Simulation summary

- CuGe₂PdSi₂ [R3m]: PET-OMat-S (machine-learned potential) (remark: doubtful: the cell and its end members may not have kept one structure) E_mix (ref. PdCuSi₄ and PdCuGe₄, both R3̄m) 22.98 meV per atom